Computed values

An ordered monolayer of the thiol C12H26S (R-SH → RS* + ½ H2, R = dodecyl) on unmodified copper (100) (5.26 molecules per nm², 2 per cell) was studied in r2SCAN+rVV10 on rev-vdW-DF2 geometries (remark: this kind of calculation missed its lab check; without the metal adatoms that real thiolates bind; such changes were mostly too negative), where its WF shift vs. uncoated substrate equals -1.87 eV. An ordered monolayer of the carboxylic acid C9H18O2 (R-COOH → RCOO* + H*, R = octyl, H* on a surface anion) on bare (111)-oriented Cu2O surface (4.84 molecules per nm², 3 per cell) was studied in rev-vdW-DF2 (remark: this kind of calculation missed its lab check; such changes were mostly too negative; a non-stoichiometric surface may be more stable; not every molecule is bonded to the surface; protons moved, so the layer isn't quite the equation's product; includes a rearrangement of the surface), where its coating-induced vacuum level shift without band bending equals -1.54 eV. Within rev-vdW-DF2, an ordered monolayer of the alcohol C8H18O (R-OH → RO* + ½ H2, R = octyl) on unmodified tungsten (110) (3.54 molecules per nm², 1 per cell) (remark: this kind of calculation missed its lab check; such changes were mostly too negative) is found to have a WF shift vs. uncoated substrate of -1.91 eV. Within r2SCAN+rVV10 on rev-vdW-DF2 geometries, an ordered monolayer of the thiol C8H18S (R-SH → RS* + H*, R = octyl, H* on a surface anion) on bare rutile TiO2(110) (2.61 molecules per nm², 1 per cell) (remark: this kind of calculation missed its lab check; sensitive to the slab's thickness; such changes were mostly too negative) is found to have a coating-induced vacuum level shift without band bending of -0.69 eV. An ordered monolayer of the silanetriol C8H20O3Si (O-H* + R-Si(OH)3 → O-Si(OH)2R* + H2O, R = octyl) on 4H-SiC(0001), with one OH on each top Si atom (3.49 molecules per nm², 2 per cell) was studied in optB88-vdW on rev-vdW-DF2 geometries (remark: this kind of calculation missed its lab check; on the hexagonally stacked one of this polytype's two terraces; such changes were mostly too negative; the silanes aren't cross-linked), where its coating-induced vacuum level shift without band bending equals 0.47 eV. Within BEEF-vdW on rev-vdW-DF2 geometries, an ordered monolayer of the phosphonic acid C8H19O3P (R-PO(OH)2 → RPO3H* + ½ H2, R = octyl) on unmodified ruthenium (0001) (3.17 molecules per nm², 1 per cell) (remark: this kind of calculation missed its lab check; such changes were mostly too negative) is found to have a WF shift vs. uncoated substrate of -1.91 eV. Within r2SCAN+rVV10 on rev-vdW-DF2 geometries, an ordered monolayer of the carboxylic acid C9H18O2 (R-COOH → RCOO* + ½ H2, R = octyl) on unmodified molybdenum (110) (3.58 molecules per nm², 1 per cell) (remark: this kind of calculation missed its lab check; such changes were mostly too negative; a carboxylate has bent over, and binds through its carbon too) is found to have a WF shift vs. uncoated substrate of -1.00 eV. An ordered monolayer of the carboxylic acid C19H38O2 (R-COOH → RCOO* + ½ H2, R = octadecyl) on unmodified iridium (111) (4.49 molecules per nm², 2 per cell) was studied in rev-vdW-DF2 (remark: this kind of calculation missed its lab check; such changes were mostly too negative), where its WF shift vs. uncoated substrate equals -2.03 eV.